First-principles data

[SevenNet-l3i5 (machine-learned potential)] In2BPAs2 (space group I-4m2), Fe substituting for B, 1 in 5: substitutional energy = -0.76 eV
[DFT-PBEsol] NiFe, slab cut parallel to the (001) plane, ~9 Å thick ({10-10} of the parent hexagonal lattice), outermost Fe replaced by Mn: mean NN distance = 2.444 angstrom, thickness excluding van der Waals radii = 6.969 angstrom, nearest-neighbor distance between a substituted site and the rest of the film = 2.446 angstrom
[DFT-r2SCAN] ordered Sr0.5Ca0.5PbTi2O6 (space group I4/mmm, #139) (remark: doubtful: the cell and its end members may not have kept one structure): ΔH_mix relative to SrPbTi2O6 (P4/mmm) and CaPbTi2O6 (P4/mmm) = 0.772 meV per atom
[DFT-PBEsol] W2MoCrN4 (space group Cm, #8): minimum interatomic distance = 2.049 angstrom